Q: What does DFT-r2SCAN give for B2 YZn?
A: The electronic DOS in a window of about ±0.2 eV centered on the Fermi energy is 0.914 states/eV per atom and the average v_F is 3.781 10⁵ m/s.

Q: What does rVV10 give for SrSnC (P4/nmm, no. 129)?
A: The electronic DOS in a window of about ±0.2 eV centered on the Fermi energy is 0.353 states/eV per atom.

Q: What does AM05 give for CaF2-type iron disilicide?
A: The electronic DOS in a window of about ±0.2 eV centered on the Fermi energy is 0.854 states/eV per atom and the average v_F is 4.162 10⁵ m/s.

Q: What does SCAN+rVV10 give for C54 titanium disilicide (+1.2% strain applied along the [001] axis)?
A: The electronic DOS in a window of about ±0.2 eV centered on the Fermi energy is 0.355 states/eV per atom and the uniaxial normal stress (compression negative) is 4.354 GPa.

Task: estimate the SOGGA result for Pd2Te (P63/mmc, no. 194).
Answer: electronic DOS in a window of about ±0.2 eV centered on the Fermi energy 0.559 states/eV per atom

Task: estimate the DFT-HSE06 result for Ti2Sn (Cmmm).
Answer: electronic DOS in a window of about ±0.2 eV centered on the Fermi energy 0.679 states/eV per atom

Q: What does r2SCAN+rVV10 give for TaRu2Pt (I-4m2, no. 119)?
A: The electronic DOS in a window of about ±0.2 eV centered on the Fermi energy is 0.592 states/eV per atom and the average v_F is 4.278 10⁵ m/s.

Task: estimate the DFT-PBEsol result for TaAgPtZn (I-4m2, no. 119) (using the TaRhPtZn cell parameters).
Answer: electronic DOS in a window of about ±0.2 eV centered on the Fermi energy 0.386 states/eV per atom and average v_F 2.905 10⁵ m/s

Q: What does DFT-r2SCAN give for HfNb2TaC4 (Pmm2, no. 25)?
A: The electronic DOS in a window of about ±0.2 eV centered on the Fermi energy is 0.311 states/eV per atom.

Task: estimate the DFT-HSE06 result for ScHfP2 (R-3m).
Answer: electronic DOS in a window of about ±0.2 eV centered on the Fermi energy 0.299 states/eV per atom and average v_F 7.929 10⁵ m/s

Q: What does WC give for ordered W0.4Mo0.6C (P-6m2, no. 187)?
A: The electronic DOS in a window of about ±0.2 eV centered on the Fermi energy is 0.199 states/eV per atom.

Q: What does DFT-r2SCAN give for MgScHf (P4/nmm, no. 129)?
A: The electronic DOS in a window of about ±0.2 eV centered on the Fermi energy is 0.873 states/eV per atom, the Drude plasma energy ħω_p averaged over directions is 3.229 eV, the ab-plane unscreened plasma frequency is 3.751 eV, the c-axis Drude plasma frequency is 1.770 eV, the ρ × λ (directional average) is 19.41 10⁻¹⁶ Ω m² and the product of resistivity and electron mean free path in the ab plane is 14.24 10⁻¹⁶ Ω m².

Task: estimate the DFT-r2SCAN result for V2AlC (R-3m).
Answer: electronic DOS in a window of about ±0.2 eV centered on the Fermi energy 0.858 states/eV per atom, average v_F 2.489 10⁵ m/s, Drude plasma energy ħω_p averaged over directions 3.947 eV, ab-plane unscreened plasma frequency 3.985 eV, ρ × λ (directional average) 9.491 10⁻¹⁶ Ω m² and product of resistivity and electron mean free path in the ab plane 9.075 10⁻¹⁶ Ω m²

Q: What does DFT-PBEsol give for ZrSi2 (zirconium disilicide) (Cmcm, no. 63) (pressurized to 12 GPa)?
A: The electronic DOS in a window of about ±0.2 eV centered on the Fermi energy is 0.189 states/eV per atom.

Q: What does DFT (LDA) give for Ba2TaSnO6 (P4/mmm) (at 16 GPa)?
A: The electronic DOS in a window of about ±0.2 eV centered on the Fermi energy is 0.288 states/eV per atom.

Q: What does BLYP give for ZnVGe (P4/nmm)?
A: The electronic DOS in a window of about ±0.2 eV centered on the Fermi energy is 0.614 states/eV per atom.